DFT results

compound & space group & theory & remark & result \\
\hline
Au3 Ge4 La2 Pd1 & P-4m2 & r2SCAN & - & real part of the dielectric constant at a wavelength of 633 nm -0.03; imaginary part of the dielectric function at 633 nm 19 \\
Ta2NbWB4 & Amm2 & r2SCAN & metallic, and in good metals electrons carry most of the heat & bulk-to-shear modulus ratio 1.39; longitudinal acoustic velocity 6.86 km s⁻¹; vt 4.15 km s⁻¹; average elastic wave velocity vm 4.59 km s⁻¹; Debye temperature θD 614 K; minimum phonon thermal conductivity 1.7 W/(m·K) \\
K3 Li1 Np2 Te6 & C2/m & r2SCAN+rVV10 & - & unsigned on-site spin magnetic moment (Np, w/ SOC) 3.09 Bohr magnetons \\
PbIBr & P3m1 & r2SCAN+rVV10 & - & volume 38.6 Å³ per atom \\
Ca2GeO4 & P21/c & r2SCAN & - & bulk-to-shear modulus ratio 2.21; longitudinal acoustic velocity 6.40 km s⁻¹; vt 3.40 km s⁻¹; average elastic wave velocity vm 3.80 km s⁻¹; Debye temperature θD 481 K; minimum phonon thermal conductivity 1.3 W/(m·K) \\
Co2 Ni1 W1 & P4/mmm & r2SCAN & - & W 5d contribution to N(EF) in states per eV per W atom 0.54; Co 3d contribution to N(EF) in states per eV per Co atom 0.37; Ni 3d contribution to N(EF) in states per eV per Ni atom 0.29 \\
Au1 Ca5 Pb4 & P4/mmm & r2SCAN & - & reflectance at 450 nm 36 %; reflectance at 550 nm 64 %; reflectance at 633 nm 74 %; reflectance at 650 nm 75 % \\
B2 Co3 Dy1 & P6/mmm & r2SCAN & - & real part of the dielectric constant at a wavelength of 633 nm -0.67; imaginary part of the dielectric function at 633 nm 21 \\
Cd2 Cs2 Se1 Te2 & C2/m & r2SCAN+rVV10 & - & principal EFG component Vzz at the Te site -14.5 ×10²¹ V/m²; tellurium electric field gradient (EFG) asymmetry parameter 0.72; principal EFG component Vzz at the Se site 30.1 ×10²¹ V/m²; selenium electric field gradient (EFG) asymmetry parameter 0.12 \\
C7H4BrN3O2 & P21/c & r2SCAN+rVV10 & - & number of electrons in occupied 2p states per C atom 2.4; band center ε_2p − E_VBM of occupied C states -5.48 eV; number of electrons in occupied 1s states per H atom 0.5; band center ε_1s − E_VBM of occupied H states -7.11 eV; number of electrons in occupied 2p states per O atom 4.4; band center ε_2p − E_VBM of occupied O states -3.91 eV \\
N3 Y4 Zn1 & P6_3/mmc & r2SCAN & - & DOS at EF 0.28 per eV per atom \\
Ag2 Cl8 Os1 Pb1 & P2/m & r2SCAN+rVV10 & - & barycentre of the filled part of the Os 5d band referenced to the Fermi energy -3.44 eV; number of electrons in occupied 3p states per Cl atom 5.4; barycentre of the filled part of the Cl 3p band referenced to the Fermi energy -3.60 eV \\
Ca3 I8 V1 & R-3m & r2SCAN+U+rVV10 & - & density-of-states mass of conduction electrons 2.3 m0; conduction band effective density of states Nc at 300 K 8.7e+19 cm⁻³; energy of the next same-spin conduction band above the lowest conduction band 0.08 eV; hole mass 10 m0; hole DOS effective mass 7.2 m0; effective density of states in the valence band at 300 K 4.8e+20 cm⁻³ \\
S2 Sn1 V1 & R-3m & r2SCAN & - & NN V–S separation 2.40 Å; NN Sn–S separation 2.77 Å \\
In2 O9 Sc4 & P-3c1 & r2SCAN & - & principal EFG component Vzz at the In site 4.90 ×10²¹ V/m²; indium electric field gradient (EFG) asymmetry parameter 0.00; magnitude of e²qQ/h at the In site 91.5 MHz; highest nuclear quadrupole resonance frequency of indium 15.3 MHz \\
MgPd2Al & P4/mmm & r2SCAN & - & width of the photon-energy range with hyperbolic dispersion 0.00 eV; average interband ε₂ between 800 and 2500 nm 13 \\